DFT results

Formula, Symmetry, Case, Functional, Remark, top zone-centre optical mode [cm^-1]
Cu2InGa, P4/mmm, on the lattice of Ir2InGa, optPBE-vdW, without LO-TO splitting, 156
K₃LuNb₂O₈, #164, -, r2SCAN+D3(BJ)-ATM, without LO-TO splitting, 902